gaseous ZrMe(NMe2)3
functional: PBE0-D3(BJ)
R(Zr-C), central atom-ligand: 2.263 Å
R(Zr-N), central atom-ligand: 2.035 Å
IAO atomic charge at the Zr centre: 1.37 e
Bader partial charge on the Zr centre: 2.33 e

gaseous Zr(vinyl)Cl3⁺, doublet, cation of: trichloro(vinyl)zirconium
functional: ωB97X-D3(BJ)
distance between the central Zr atom and a coordinating C atom: 2.381 Å
distance between the central Zr atom and a coordinating Cl atom: 2.276 Å
min ∠C-Zr-Cl: 103 degrees
∠(C–Zr–Cl)_max: 105 degrees
minimum Cl-Zr-Cl angle: 114 degrees
maximum Cl-Zr-Cl angle: 115 degrees

gaseous ZrMe2
functional: PBE0-D3(BJ)
remark: a ground state's spin is unsure
R(Zr-C), central atom-ligand: 2.177 Å
IAO atomic charge at the Zr centre: 0.72 e
Bader partial charge on the Zr centre: 1.14 e

gaseous Zr(tBu)Cl3
functional: PBE0-D3(BJ)
R(Zr-C), central atom-ligand: 2.179 Å
R(Zr-Cl), central atom-ligand: 2.339 Å
IAO atomic charge at the Zr centre: 1.29 e
Bader partial charge on the Zr centre: 2.27 e

gaseous ZrMeCl⁺, doublet, cation of: chloro(methyl)zirconium
functional: ωB97X-D3(BJ)
zirconium–carbon distance: 2.122 Å
zirconium–chlorine distance: 2.252 Å
angle between the Zr–C and Zr–Cl bonds: 105 degrees

gaseous ZrMeCl2⁺, singlet, cation of: dichloro(methyl)zirconium
functional: ωB97X-D3(BJ)
zirconium–carbon distance: 2.119 Å
distance between the central Zr atom and a coordinating Cl atom: 2.256 Å
angle between the Zr–C and Zr–Cl bonds: 104 degrees
bond angle ∠(Cl–Zr–Cl): 111 degrees

exchange reaction ZrCl4(g) + Al(C2H5)3(g) → Zr(C2H5)Cl3(g) + Al(C2H5)2Cl(g)
functional: ωB97X-D3(BJ)
length of the newly formed Zr–C bond in the first product: 2.15 Å
Mayer bond order between the newly bonded Zr and C atoms in the first product: 1.04
q_Hirshfeld(Zr) in product 1: 0.61 e
new Al–Cl bond length in the second product: 2.11 Å
MBO of the newly formed Al–Cl bond in product 2: 1.14
Hirshfeld charge on Al in the second product: 0.56 e

gaseous Zr(CF3)(NMe2)3
functional: PBE0-D3(BJ)
R(Zr-C), central atom-ligand: 2.346 Å
R(Zr-N), central atom-ligand: 2.021 Å
IAO atomic charge at the Zr centre: 1.29 e
Bader partial charge on the Zr centre: 2.32 e

gaseous Zr(CF3)Cl3⁻, doublet, anion of: trichloro(trifluoromethyl)zirconium
functional: ωB97X-D3(BJ)
zirconium–carbon distance: 2.330 Å
shortest centre–ligand Zr–Cl bond distance: 2.410 Å
center-to-ligand d_max(Zr–Cl): 2.420 Å
min ∠C-Zr-Cl: 96 degrees
∠(C–Zr–Cl)_max: 122 degrees
minimum Cl-Zr-Cl angle: 107 degrees